DFT results

Within rev-vdW-DF2//r²SCAN+rVV10, AlCl3(ads) on bare monoclinic-phase ZrO2(001) (coverage 0.93 per nm², intact) (remark: not checked against measurements; counts from the monomer, though the vapour can be largely dimers; the surface is metastable, as it has a lower form; at best metastable, as a reacted form is lower in r2SCAN+rVV10) is found to have a ΔE_ads (negative means binding) of -3.12 eV.
Within ωB97M-V//r²SCAN+rVV10, hydroxylated monoclinic HfO2(-111) (2.3 terminal OH and 2.3 bridging OH per nm²) with adsorbed HCHO (coverage 0.76 per nm², intact) (remark: not checked against measurements; a bond of the surface opens) is found to have a ΔE_ads (negative means binding) of -1.47 eV.